| compound | system | theory | remark | result |
|---|---|---|---|---|
| two-atom system of uncharged Na and K in free space | lowest potential curve found, separated-atom asymptote set to zero | scalar-relativistic PBE0 | not checked against measurements | interaction energy (0.9 Å apart) 84.98 eV; interaction energy (1 Å apart) 60.56 eV; interaction energy (1.1 Å apart) 43.24 eV; interaction energy (1.2 Å apart) 30.39 eV; interaction energy (1.3 Å apart) 21.07 eV; interaction energy (1.4 Å apart) 14.52 eV |
| two-atom system of uncharged V and Rh in free space | lowest potential curve found, separated-atom asymptote set to zero | scalar-relativistic MP2 | not checked against measurements | interaction energy (0.3 Å apart) 6944.7 eV; interaction energy (0.35 Å apart) 4646.5 eV; interaction energy (0.4 Å apart) 3242.9 eV; interaction energy (0.45 Å apart) 2330.5 eV; interaction energy (0.5 Å apart) 1714.8 eV; interaction energy (0.7 Å apart) 532.6 eV |